Computed values

Within LDA, Mg-substituted rutile TiO₂ (8-f.u. supercell, 1 Mg_Ti, 1 oxygen vacancy) (lowest-energy arrangement considered, -2% biaxial epitaxial strain, (110) film, space group Cm, No. 8, ideal rutile axes ordered a ≤ b) (remark: the same calculation in PBEsol on the r2SCAN+rVV10 structure missed its lab check; for one orientation of the dopants) is found to have an optical dielectric constant along the a axis of 6.00, an ε^∞_bb of 6.00 and an ε^∞_cc of 6.74.